Calculated properties

Q: What does DFT (PBEsol) give for HfZr2Fe9 (R-3m)?
A: The density of states within about 0.4 eV of the Fermi level is 1.111 states/eV per atom, the spin polarisation near the Fermi level is -13.00 % and the largest spin moment on one atom is 1.738 μB.

Q: What does DFT-LDA give for an O_N center in CdCo₃N (Pm-3m) (25% O)?
A: The density of states within about 0.4 eV of the Fermi level is 1.162 states/eV per atom, the spin polarisation near the Fermi level is -43.64 %, the net spin moment of the cell is 11.84 μB and the largest spin moment on one atom is 1.031 μB.

Task: estimate the OFR2 result for PtNiAl2 (I-4m2).
Answer: density of states within about 0.4 eV of the Fermi level 0.271 states/eV per atom

Q: What does DFT (PBEsol) give for a Pb_In center in BiInAu₄ (Cmcm) (12.5% Pb) (remark: doubtful)?
A: The density of states within about 0.4 eV of the Fermi level is 0.328 states/eV per atom.

Q: What does DFT (PBEsol) give for a Ni_Rh center in Co₂RhIr (I-4m2) (1 in 9)?
A: The density of states within about 0.4 eV of the Fermi level is 1.417 states/eV per atom, the spin polarisation near the Fermi level is -9.52 %, the net spin moment of the cell is 19.51 μB and the largest spin moment on one atom is 1.217 μB.

Q: What does DFT (PBEsol) give for WV₃B₈ (P6/mmm)?
A: The density of states within about 0.4 eV of the Fermi level is 0.425 states/eV per atom, the shear modulus (Hill average) is 225.8 GPa, the Young's modulus (Hill average) is 545.7 GPa, the elastic constant C11 is 672.9 GPa, the elastic constant C12 is 146.4 GPa and the elastic constant C13 is 172.2 GPa.

Task: estimate the optB88-vdW result for an I_Se center (site 5 of 6) in W₃TaS₂Se₆ (Pm) (1 in 12).
Answer: density of states within about 0.4 eV of the Fermi level 0.320 states/eV per atom

Q: What does DFT-LDA give for a Hf_Ta center (next to 8 W) in IrW₃Ta₄ (Pmmm) (12.5% Hf)?
A: The density of states within about 0.4 eV of the Fermi level is 0.571 states/eV per atom.